cubic ruthenium (Ru) in Fm-3m, Cu_Ru at the ISF on the (111) plane by RPBE on rescaled r2SCAN geometries (VASP) (remark: not checked against measurements) => segregation energy at the site closest to the fault plane (negative = bound) 0.303 eV, E_seg at the most stable site near the fault, negative for binding -0.063 eV
cubic silicon carbide (SiC) in F-43m, Pb_Si at the (111) extrinsic stacking fault, q = 0 by HSE06 on r2SCAN geometries (remark: not checked against measurements) => segregation energy at the site closest to the fault plane (negative = bound) 0.051 eV, E_seg at the most stable site near the fault, negative for binding -0.045 eV